Calculated properties

Zr3Pt4Sb4 [I-42m, no. 121] by r²SCAN → Zr root mean square displacement (1D RMSD) at 298 K 0.065 Å, Pt root mean square displacement (1D RMSD) at 298 K 0.070 Å, Sb root mean square displacement (1D RMSD) at 298 K 0.072 Å
scheelite GdVO4 by r²SCAN → Gd root mean square displacement (1D RMSD) at 298 K 0.067 Å, V root mean square displacement (1D RMSD) at 298 K 0.064 Å, O root mean square displacement (1D RMSD) at 298 K 0.085 Å